Simulation summary

* interstitial H in a-InGaZnO4 at a reduced density of 5.53 g/cm³, two H–Zn bonds (1.63 Å, 1.71 Å), first O neighbour of H at 2.60 Å, defect in the -1 charge state: r2SCAN (remark: a learned potential made the glass; this method's wavenumbers just missed their lab check) harmonic ν_max of H 1582 cm⁻¹, Bader charge on H -0.41 e